Calculated properties

1. Cu₂InGaS₄ in I-4, #82, -0.5% equibiaxial strain in (001): MACE-MPA-0+D3(BJ) (machine-learned potential) average volume per atom 20 Å^3/atom
2. LiGaS2 in R3m: RPBE conduction-band effective mass 0.22 m_e
3. TiMoAlC in P-3m1, #164, +3% equibiaxial strain in (0001): r²SCAN+rVV10 (remark: without LO-TO splitting) ω_max(Γ) 613 1/cm
4. Ba₃AsPO₈ in R3m, #160, +4.5% [0001] uniaxial strain, lateral dimensions fixed: GLLB-SC calculated lowest direct bandgap 7.610 eV
5. ordered Sc₀.₇₅Ga₀.₂₅N in Cmmm, #65: DFT (PBEsol) crystal density 5.004 g/cm^3, average nearest-neighbor distance 2.184 Å, cell length a 6.187 Å, b 8.951 Å, lattice parameter c 3.124 Å, mean bond length between the Ga site and its 6 nearest neighbours 2.198 Å
6. chalcopyrite copper indium selenide in I-42d, #122, +3% equibiaxial strain in (001): DFT (PBEsol) cell length a 5.940 Å, lattice parameter c 11.14 Å, crystal density 5.684 g/cm^3, average nearest-neighbor distance 2.469 Å, minimum first-shell coordination distance d_min of In 2.635 Å, first-shell In bond distance (max.) 2.635 Å; vs measured: unstrained CuInSe2 (chalcopyrite, I-42d): a = 5.785, c = 11.56 Å (298 K), density 5.77 g/cm³
7. Mn₂CoNiP₂ in P2₁/m, #11, +1.5% shear deformation between [001] and [010]: DFT (PBEsol) electronic density of states near the Fermi level (within about 0.4 eV) 0.585 states/eV per atom, spin polarization ratio near the Fermi energy -40.77 %, maximum spin magnetic moment on a single atom 2.364 μB, ΔE vs. the undeformed cell 0.879 meV/atom, tangential stress 1.723 GPa
8. ordered Cd₀.₂Zn₀.₈S in R3m, #160, -1% strain applied along the [0001] axis: PET-OMat-S (machine-learned potential) average volume per atom 21 Å^3/atom
9. HfV in P-6m2, #187: DFT (PBEsol) average volume per atom 18 Å^3/atom
10. NbBSi₂ in R3m, #160, +1.5% equibiaxial strain in (0001): WC electronic density of states near the Fermi level (within about 0.2 eV) 0.448 states/eV per atom, Fermi-surface average of v_F 5.069 10⁵ m/s
11. TaVRu2 in P4/mmm: r2SCAN meta-GGA cell length a 2.944 Å, lattice parameter c 6.738 Å, crystal density 12.35 g/cm^3, average nearest-neighbor distance 2.615 Å, minimum first-shell coordination distance d_min of Ru 2.547 Å, first-shell Ru bond distance (max.) 2.944 Å
12. YIn₂Ga₉N₁₂ in P1, #1, -3% equibiaxial strain in (010): DFT (PBE) first-shell In bond distance (max.) 2.173 Å, strain component in the direction normal to (010) 2.346 %
13. RhCoCuAl in F-43m: MACE-MPA-0 (machine-learned potential) (remark: without LO-TO splitting) ω_max(Γ) 289 1/cm
14. GeBi₂S₂Te₂, free-standing 2D crystal, in-plane ε_xx = ε_yy = +1%: RPBE (remark: doubtful) electron affinity 5.2 eV
15. SnSi₁₁ in C222, #21, in the unit cell of GeSi₁₁: GFN1-xTB (tight binding) electronic density of states near the Fermi level (within about 0.4 eV) 0.508 states/eV per atom
16. Hf₄AlGeC₂ in P-6m2, #187: PET-OMat-S (machine-learned potential) modulus of rigidity (Hill average) 97.12 GPa, isotropic Young's modulus in the Voigt–Reuss–Hill (VRH) scheme 237.1 GPa, elastic stiffness c11 270.7 GPa, elastic stiffness c12 85.54 GPa, elastic stiffness c13 77.39 GPa, elastic stiffness c33 252.9 GPa